Computed values

Task: estimate the SG4 result for hexagonal CsY2TlTe4 [P-6m2, No. 187].
Answer: elastic modulus C33 60.33 GPa, elastic modulus C44 22.46 GPa, polycrystalline Poisson's ratio ν (Hill average) 0.261, speed of sound (longitudinal, polycrystalline) 3.038 km/s, polycrystalline shear wave velocity 1.728 km/s and θD from the mean sound velocity 174.6 K

Task: estimate the PBEsol result for Ni2TeSe6 [P-31m].
Answer: elastic modulus C33 77.39 GPa, elastic modulus C44 25.11 GPa, polycrystalline Poisson's ratio ν (Hill average) 0.342, speed of sound (longitudinal, polycrystalline) 3.965 km/s, polycrystalline shear wave velocity 1.941 km/s and θD from the mean sound velocity 240.5 K

Task: estimate the PBEsol result for Sc4Co3 [R-3m].
Answer: elastic modulus C33 132.2 GPa, elastic modulus C44 59.17 GPa, polycrystalline Poisson's ratio ν (Hill average) 0.328, speed of sound (longitudinal, polycrystalline) 5.503 km/s, polycrystalline shear wave velocity 2.786 km/s and θD from the mean sound velocity 366.6 K

Task: estimate the r2SCAN result for rhombohedral Ca2BO3F [R-3c, No. 167].
Answer: elastic modulus C33 78.63 GPa, elastic modulus C44 1.91 GPa and polycrystalline Poisson's ratio ν (Hill average) 0.435